Simulation summary

Formula  System  Theory  Remark  Result
gaseous Ir(chd)  name: (1,3-cyclohexadiene)iridium  PBE0-D3(BJ)//ωB97X-D3(BJ)  not checked against measurements  vertical ionization energy 6.21 eV; adiabatic ionization energy 6.02 eV; vertical electron affinity 0.51 eV; adiabatic electron affinity 0.68 eV; anion vertical detachment energy 0.77 eV
gaseous AlMe(NMe3)  name: methyl(trimethylamine)aluminium  binary-encounter-Bethe (BEB) theory on Hartree-Fock orbitals with an ωB97M-V threshold  not checked against measurements  total electron-impact ionization cross section at 8 eV 1.12 Å²; total electron-impact ionization cross section at 10 eV 2.30 Å²; total electron-impact ionization cross section at 12 eV 3.31 Å²; total electron-impact ionization cross section at 15 eV 4.91 Å²; total electron-impact ionization cross section at 20 eV 8.42 Å²; total electron-impact ionization cross section at 30 eV 13.4 Å²